DFT results

BEEF-vdW run on hexagonal Sr3PdSn3Bi2 in P-62m, (10-10) slab, 7.1 Å film finished: density of states within about 0.2 eV of the Fermi level = 0.274 states/eV per atom
PET-OMat-S (machine-learned potential) run on tetragonal MnAuZn2 in I-4m2, (100) slab, 8.0 Å film finished: surface energy = 1.09 J/m2
HSE06 hybrid DFT run on monoclinic Zr3Nb2N5 in C2/m, (100) slab, 13.8 Å film (remark: doubtful: it includes the strain energy of another functional's geometry) finished: surface energy = 2.56 J/m2
HSE12s run on tetragonal AgCu4 in P4/nmm, (110) slab, 7.6 Å film finished: density of states within about 0.2 eV of the Fermi level = 0.226 states/eV per atom
HSEsol run on trigonal SrPt2CuSi2 in P-3m1, (10-10) slab, 10.8 Å film (remark: doubtful) finished: density of states within about 0.2 eV of the Fermi level = 0.280 states/eV per atom
HSE06 hybrid DFT run on monoclinic LiSb3O8 in P21/c, neutral v_O center (site 1 of 4), 48-atom cell finished: calculated widest gap near the Fermi level = 2.515 eV, calculated gap between filled and empty levels = 2.515 eV
BEEF-vdW run on Ti5NbCo4 in P4/mmm, (110) surface, 4.2 Å film finished: density of states within about 0.2 eV of the Fermi level = 1.119 states/eV per atom, largest spin moment on one atom = 0.050 μB
MACE-MPA-0 (machine-learned potential) run on monoclinic Ti4CuSi4 in C2/m, (010) slab, 7.2 Å film finished: surface energy = 2.14 J/m2
PET-OMat-S (machine-learned potential) run on cubic VMn2As in Fm-3m finished: shear modulus (Hill average) = 87.16 GPa, Young's modulus (Hill average) = 231.9 GPa, elastic constant C11 = 360.1 GPa, elastic constant C12 = 161.4 GPa, elastic constant C44 = 79.88 GPa, Poisson's ratio (Hill average) = 0.330
MACE-MPA-0 (machine-learned potential) run on SnAl4O7 in Pmn21, P substituting for O (site 4 of 4), 1 in 28 finished: substitution energy = 6.60 eV
PET-OMAD-S (machine-learned potential) run on rhombohedral PtAu8Ag6 in R-3 finished: formation energy = 0.03 eV/atom
r2SCAN+SOC run on tetragonal Nb5Ir4Zn in P4/mmm, neutral v_Ir center (site 2 of 2), 40-atom cell finished: density of states within about 0.4 eV of the Fermi level = 0.802 states/eV per atom
rVV10 run on tetragonal ZrTaV2Ge2 in P4mm finished: density of states within about 0.4 eV of the Fermi level = 0.508 states/eV per atom
r2SCAN meta-GGA run on monoclinic MgYRh2SnSi in C2/m finished: mean distance from Sn to its 4 nearest neighbours = 2.706 Å, mean distance from Si to its 4 nearest neighbours = 2.448 Å
HSE06 hybrid DFT run on Au5Cu4Ge in P4/mmm, (101) surface, 6.1 Å film finished: density of states within about 0.2 eV of the Fermi level = 0.282 states/eV per atom
rev-vdW-DF2 run on monoclinic Mo2ReS5Te in Cm, Sb_Te center, 1 in 4 (remark: doubtful: it includes the strain energy of another functional's geometry) finished: substitution energy = -0.21 eV
OFR2 run on monoclinic In3Al3Se2Te4 in Cm (remark: doubtful: it includes the strain energy of another functional's geometry) finished: formation energy = -0.47 eV/atom
mBEEF run on tetragonal Ba8SbAs3H4 in I4mm finished: mean electron effective mass = 0.32 m_e
HSE12s run on AlB2-type NbB2 in P6/mmm, N_B center, 1 in 16 finished: density of states within about 0.4 eV of the Fermi level = 0.321 states/eV per atom
PET-OMat-S (machine-learned potential) run on hexagonal CaPd2Sn in P63/mmc, neutral v_Ca center, 32-atom cell, from the pure elements finished: formation energy = 2.95 eV
r2SCAN+SOC run on monoclinic Sc4CuTe in P21/m, Se_Te center, 1 in 4 finished: density of states within about 0.4 eV of the Fermi level = 0.948 states/eV per atom
MEAM (force field) run on CrMn5 in Amm2 finished: elastic Debye temperature = 321.6 K
HSEsol run on tetragonal YPdGa2Al4 in P4/mmm finished: density of states within about 0.4 eV of the Fermi level = 0.169 states/eV per atom
optB88-vdW run on LaTaN2O in Pmc21, (010) surface, 11.3 Å film finished: ionization energy = 4.91 eV